Simulation summary

| Formula | Space group | Case | Functional | Remark | Result |
|---|---|---|---|---|---|
| 4H-SiC | P6₃mc, hexagonal | substitutional magnesium impurity at the carbon site (Mg_C), 4H polytype, quasi-cubic (k) C site, charge +2, 2 unpaired electrons, Mg relaxed off the site, no free-carrier scattering, 1e20 defects/cm³, averaged over directions | PBEsol (partly with r2SCAN force constants) + T-matrix and Boltzmann transport | the same calculation in r2SCAN missed its lab check on dopants that give free carriers; the defect's scattering is probably a little low; leaves out scattering by the defect's spin or reorientation; may not be converged in the phonon mesh; from a small supercell, whose images affect the defect strongly | κ_L (300 K, defect IFC perturbation only) 140 W/(m K) |
| AlN | - | substitutional lithium impurity at the aluminum site (Li_Al), charge -2, no free-carrier scattering, averaged over directions | r2SCAN + T-matrix and Boltzmann transport | this method missed its lab check on dopants that give free carriers; the defect's scattering is probably a little low | κ_L at room temperature with 1 × 10¹⁷ defects/cm³ 344 W/(m K); lattice thermal conductivity at room temperature for a defect concentration of 1 × 10¹⁸ cm⁻³ 342 W/(m K); lattice thermal conductivity (LTC) with 1 × 10^19 defects/cm^3 at room temperature 323 W/(m K); 300 K lattice thermal conductivity at a defect density of 1E20 cm-3 223 W/(m K); lattice thermal conductivity κ_L (300 K, 1e21 defects/cm³) 87.3 W/(m K) |
| cubic BAs | F-43m, cubic | substitutional germanium impurity at the arsenic site (Ge_As), charge -1, no free-carrier scattering, 1e20 defects/cm³ | HSE06 (partly with r2SCAN force constants) + T-matrix and Boltzmann transport | the same calculation in r2SCAN missed its lab check on dopants that give free carriers; the change in the bonds probably reaches beyond the atoms calculated | lattice thermal conductivity κ_L at room temperature for a boundary mean free path of 20 nm 24.8 W/(m K); lattice thermal conductivity κ_L at room temperature for a boundary mean free path of 100 nm 106 W/(m K); lattice thermal conductivity κ_L at room temperature for a boundary mean free path of 1000 nm 474 W/(m K) |
| bixbyite In₂O₃ | - | arsenic at an interstitial site (Asᵢ), charge +3, no free-carrier scattering | r2SCAN + T-matrix and Boltzmann transport | this method missed its lab check on dopants that give free carriers; the defect's scattering is probably a little low; rough, as it's largely extrapolated to long waves; rough, as an atom is too loosely held to be harmonic | lattice thermal conductivity κ_L (300 K, 1e21 defects/cm³) 1.90 W/(m K) |
| β-Ga₂O₃ | C2/m, monoclinic | substitutional antimony impurity at the gallium site (Sb_Ga), octahedral Ga site, neutral, 1e20 defects/cm³, averaged over directions | PBEsol (partly with r2SCAN force constants) + T-matrix and Boltzmann transport | the same calculation in r2SCAN missed its lab check | lattice thermal conductivity κ_L at room temperature in the mass-only approximation for defect scattering 16.2 W/(m K); κ_L (300 K, defect IFC perturbation only) 13.1 W/(m K) |
| MgO | - | substitutional bromine impurity at the oxygen site (Br_O), charge +1, no free-carrier scattering, 1e20 defects/cm³ | HSE06 (partly with r2SCAN force constants) + T-matrix and Boltzmann transport | the same calculation in r2SCAN missed its lab check on dopants that give free carriers; the defect's scattering is probably a little low | lattice thermal conductivity κ_L at room temperature for a boundary mean free path of 20 nm 15.2 W/(m K); lattice thermal conductivity κ_L at room temperature for a boundary mean free path of 100 nm 22.8 W/(m K); lattice thermal conductivity κ_L at room temperature for a boundary mean free path of 1000 nm 30.5 W/(m K) |
| sapphire (Al₂O₃) | - | substitutional cobalt impurity at the aluminum site (Co_Al), charge -1, 3 unpaired electrons, no free-carrier scattering, 1e20 defects/cm³ | PBEsol (partly with r2SCAN force constants) + T-matrix and Boltzmann transport | the same calculation in r2SCAN missed its lab check on dopants that give free carriers; the defect's scattering is probably a little low; leaves out scattering by the defect's spin or reorientation | 300 K lattice thermal conductivity k_⊥c 30.2 W/(m K); κ_ph(300 K) along c 30.1 W/(m K) |
| zinc-blende Ge₀.₅Si₀.₅ | - | substitutional boron impurity at the silicon site (B_Si), ordered model, charge -1, no free-carrier scattering | HSE06 (partly with r2SCAN force constants) + T-matrix and Boltzmann transport | the same calculation in r2SCAN missed its lab check on dopants that give free carriers; the real, disordered material conducts heat much less well | κ_L at room temperature with 1 × 10¹⁷ defects/cm³ 133 W/(m K); lattice thermal conductivity at room temperature for a defect concentration of 1 × 10¹⁸ cm⁻³ 132 W/(m K); lattice thermal conductivity (LTC) with 1 × 10^19 defects/cm^3 at room temperature 128 W/(m K); 300 K lattice thermal conductivity at a defect density of 1E20 cm-3 105 W/(m K); lattice thermal conductivity κ_L (300 K, 1e21 defects/cm³) 59.1 W/(m K) |